When marcasite-type ruthenium diphosphide [Pnnm, #58] (under uniaxial strain of +2% in the [100] direction) is calculated with MACE-MPA-0+D3(BJ) (machine-learned potential), the energy relative to the unstrained cell is 4.453 meV/atom and the uniaxial stress, positive in tension is 5.013 GPa. When Mg4Ni3 [C2/m, #12] (biaxially strained by -3% in the (001) plane) is calculated with MACE-MPA-0 (machine-learned potential), the energy relative to the unstrained cell is 4.531 meV/atom and the mean in-plane stress, positive in tension is -1.218 GPa. When La2YLuO6 [P3m1, #156] (uniaxially strained by +1.5% along [11-20], zero transverse strain) is calculated with DFT-PBE, the energy relative to the unstrained cell is 1.855 meV/atom and the uniaxial stress, positive in tension is 2.929 GPa. When ZnO [P42/mnm] (-1% uniaxial strain along [001]) is calculated with SevenNet-l3i5 (machine-learned potential), the energy relative to the unstrained cell is 0.452 meV/atom and the uniaxial stress, positive in tension is -1.108 GPa.